First-principles data

DFT (r2SCAN) run on KPbVO4 in Pnma finished: electron effective mass for density of states calculations = 8.4 m_e, effective density of states in the conduction band at 300 K = 6.1e+20 per cm³, CB1–CB2 separation = 0.00 eV, effective mass of a hole (m*h) = 1.8 m_e, hole DOS mass mdh = 4.9 m_e, VB effective density of states at 300 K = 2.7e+20 per cm³